Simulation summary

Q: What does MACE-MPA-0 (machine-learned potential) give for orthorhombic Ti3Ni3InGa2 (space group Amm2)?
A: The bulk modulus is 132 GPa.